Simulation summary

compound & theory & remark & result \\
\hline
HfN on nitride planes Al·Al·Ga·Al·Ga·Al·Ga on GaN at −2% strain, In in channel plane 4 & PBE & planes in order from the GaN & two-dimensional carrier density n$_{2D}$ 16.3 10¹²/cm²; mean value of the barrier height 1.13 eV; minimum intralayer buckling δ$_{min}$ of the nitride planes 0.61 Å; depth of the electron gas 8.15 Å; sub-band separation 1.14 eV \\
NbN on nitride planes Al·Al·Al·Ga·Al·Al·Ga·Al·Al·Ga·Al on GaN at −0.5% strain, In in channel plane 4 & PBE & planes in order from the GaN & two-dimensional carrier density n$_{2D}$ 15.7 10¹²/cm²; minimum intralayer buckling δ$_{min}$ of the nitride planes 0.58 Å; depth of the electron gas 8.02 Å; sub-band separation 1.03 eV \\
NbC on nitride planes Al·Al·Al·Al·Al·Al·Al·Al·Al·Al·Al·Al·Al on GaN at −2% strain & PBE & planes in order from the GaN & two-dimensional carrier density n$_{2D}$ 18.1 10¹²/cm²; mean value of the barrier height 1.89 eV; minimum intralayer buckling δ$_{min}$ of the nitride planes 0.61 Å; depth of the electron gas 12.6 Å; sub-band separation 0.332 eV \\